Calculations on an O vacancy with added 2 H near the interface of SiO2 on Si(001) (model 3) (1.8 Å into the a-SiO2 from interface 1) with TASK (remark: one site in one model; shallow levels aren't counted; its depth differs with its charge) yield an equilibrium charge state for any Fermi level position in the Si gap of 0.00 e.